First-principles data

| crystal | symmetry | system | theory | remark | top zone-centre optical mode [cm-1] | measured |
|---|---|---|---|---|---|---|
| gamma-TiCu | - | - | PET-OMAD-S (machine-learned potential) | without LO-TO splitting | 304 | - |
| TiNbVW | F-43m, No. 216 | - | DFT (r2SCAN) | without LO-TO splitting | 237 | - |
| CaBiBO4 | C2/m, No. 12 | - | DFT (PBEsol) | without LO-TO splitting | 1337 | - |
| K4IBrCl2F4 | Amm2, No. 38 | (001)-plane biaxial strain: -4.5% | DFT (PBEsol) | without LO-TO splitting | 373 | - |
| Pb2Fe2OS2F2 | I4/mmm, No. 139 | (001)-plane biaxial strain: -3% | DFT (r2SCAN) | doubtful: the run may have ended in a false, metastable or unconverged electronic or spin state; without LO-TO splitting | 632 | - |
| Hf2TiN2 | R-3m, No. 166 | shear strain of +3.38% between the [0001] and [1-100] directions | DFT (r2SCAN) | without LO-TO splitting | 521 | - |
| Hf2ZrS2Se4 | C2/m, No. 12 | (001)-plane biaxial strain: -2% | PET-OMat-S+D3(BJ) (machine-learned potential) | without LO-TO splitting | 314 | - |
| In3AlP3Sb | Pmm2 | +3% biaxial strain in the (100) plane | DFT (PBEsol) | without LO-TO splitting | 351 | - |
| ordered W0.5Mo0.5Co | Cmmm, No. 65 | - | vdW-DF2 | without LO-TO splitting | 232 | - |
| Sc3BiSeTe5 | Cm, No. 8 | - | r2SCAN+rVV10 | without LO-TO splitting | 259 | - |
| CdPb3Te4 | Pmm2, No. 25 | lattice fixed to that of CdHg3Te4 | PET-OMat-S (machine-learned potential) | without LO-TO splitting | 165 | - |
| CuF3 | C2/m | -0.8% biaxial strain in the (001) plane | PET-OMat-S+D3(BJ) (machine-learned potential) | without LO-TO splitting | 493 | - |
| wurtzite beryllium oxide | - | (10-10)-plane biaxial strain: -1% | DFT (r2SCAN) | without LO-TO splitting | 907 | unstrained BeO (bromellite, P63mc): highest zone-centre phonon 1097 cm⁻¹ (Raman) |
| AuIn2 | Fm-3m, No. 225 | (110)-plane biaxial strain: +0.5% | DFT-LDA | without LO-TO splitting | 139 | - |
| ordered Ge0.5Si2.5C | P3m1, No. 156 | - | DFT-LDA | without LO-TO splitting | 717 | - |
| BaTl2Te4 | P4/nbm, No. 125 | - | DFT (PBEsol) | without LO-TO splitting | 149 | - |
| ordered Hf0.25Zr0.25Ti0.5NiGe | Pm, No. 6 | shear strain of +3.38% between the [010] and [001] directions | PET-MAD-S 1.6 (machine-learned potential) | without LO-TO splitting | 294 | - |
| alpha-manganese selenide | Fm-3m, No. 225 | - | MACE-MPA-0 (machine-learned potential) | not the ground state; without LO-TO splitting | 140 | - |
| rhombohedral BiFeO3 | R3c | -1.5% uniaxial strain along [0001], other dimensions held | DFT (r2SCAN) | without LO-TO splitting | 636 | unstrained BiFeO3 (rhombohedral R3c): highest zone-centre phonon 525 cm⁻¹ (bulk sample, E mode, Raman spectroscopy) |
| CsCaH2F | P4/mmm, No. 123 | - | PET-MAD-S 1.6+D3(BJ) (machine-learned potential) | without LO-TO splitting | 1065 | - |
| ordered SbP0.5As1.5Al | R3m, No. 160 | - | DFT (r2SCAN) | without LO-TO splitting | 384 | - |
| CuMg2AlS4 | I-4, No. 82 | - | hybrid DFT (HSE06) | without LO-TO splitting | 440 | - |
| ordered Mg0.25Hg0.25Zn0.5S | I-42m, No. 121 | - | DFT (PBEsol) | without LO-TO splitting | 372 | - |
| Ta5Ge | Cmmm | on the lattice of Ta5Sn | hybrid DFT (HSE06) | without LO-TO splitting | 185 | - |
| ordered RbSnP0.5Sb0.5 | P3m1, No. 156 | - | hybrid DFT (HSE06) | without LO-TO splitting | 271 | - |
| InGaAlAs3 | Cc, No. 9 | - | GFN1-xTB (tight binding) | without LO-TO splitting | 378 | - |
| ZrSn2Ga | I4/mmm, No. 139 | - | DFT-LDA | without LO-TO splitting | 164 | - |
| RbHS | Cmcm | at 6 GPa | DFT (PBEsol) | without LO-TO splitting | 2590 | - |
| PbCdSnS3 | P3m1 | -1.5% biaxial strain in the (0001) plane | DFT (r2SCAN) | without LO-TO splitting | 255 | - |
| Mg2LaTaO6 | R-3, No. 148 | - | DFT (PBEsol) | without LO-TO splitting | 761 | - |
| VRu2Hg | Fm-3m, No. 225 | at p = 10 GPa | PET-MAD-S 1.6 (machine-learned potential) | without LO-TO splitting | 215 | - |
| AgCu2I4 | P-42m, No. 111 | biaxially strained by +2.4% in the (001) plane, cell otherwise fixed | DFT (r2SCAN) | without LO-TO splitting | 142 | - |